Q: What does GGA-PBEsol give for Co6Ni5 (space group C2/m, No. 12)?
A: The density of states within about 0.4 eV of the Fermi energy is 1.133 states/eV per atom, the near-EF spin polarization is -63.03 % and the largest local spin magnetic moment μ_spin is 1.692 μ_B.

Task: estimate the HSE06 hybrid DFT result for In3BN4 (space group P-43m, No. 215).
Answer: calculated largest energy gap near the Fermi level 0.734 eV and calculated energy gap between occupied and unoccupied states 0.734 eV

Task: estimate the GGA-PBEsol result for ordered Hf1.5Ti0.5Pd (space group P4mm, No. 99).
Answer: mean atomic volume 18.0 Å³/atom

Q: What does r2SCAN-L give for NbTi5CN5 (space group P3m1, No. 156)?
A: The density of states within about 0.4 eV of the Fermi energy is 0.396 states/eV per atom.

Q: What does r2SCAN+SOC give for Sb(Bi) (9-fold site) in Bi3Ba7O2 (space group I4/mmm, No. 139) (site fraction 1/6) (remark: doubtful: it includes the strain energy of another functional's geometry)?
A: The substitutional energy is -0.37 eV.

Task: estimate the r2SCAN meta-GGA result for the (101) surface plane of Hf2La2O5Se2 (space group I4/mmm, No. 139) (12.0 Å thick).
Answer: E_surf 0.98 J/m^2

Task: estimate the HSE12 result for the (100) surface plane of titanium orthosilicate (space group P-421m, No. 113) (10.9 Å thick).
Answer: calculated VBM–CBM gap 4.17 eV

Task: estimate the BLYP result for W(Ta) (site 3 of 3) in Ta3HfC3 (space group R3m, No. 160) (site fraction 1/12) (remark: doubtful: it includes the strain energy of another functional's geometry).
Answer: substitutional energy 0.62 eV